Simulation summary

At the HSE06+D3 level, a sheet of MoMgF6 (space group C2/m, No. 12) (thickness 1 layer) shows an IP of 7.74 eV. At the r²SCAN level, Hg3BeS4(100) (space group I-42m, No. 121) (t_film = 14.0 Å) shows an IP of 6.54 eV. At the LDA level, a sheet of GeO (germanium monoxide) (space group Pca21, No. 29) (thickness 1 layer) shows an IP of 5.79 eV. At the r²SCAN level, a sheet of AlGeTe3 (space group P-31m) (1 layer) shows an IP of 5.49 eV. According to LDA, a sheet of HfPt2S6 (space group R-3) (3 layers) has an IP of 6.23 eV. At the TASK level, TiHf2Mg3N6(100) (space group C2/m, No. 12) (t_film = 19.8 Å) shows an IP of 3.54 eV. At the GGA-PBEsol level, SnK2Br4(100) (space group C2/m, No. 12) (t_film = 12.4 Å) shows an IP of 6.12 eV. At the r²SCAN level, SnHgCs2Te4(100) (space group I-42m, No. 121) (t_film = 4.5 Å) shows an IP of 5.20 eV.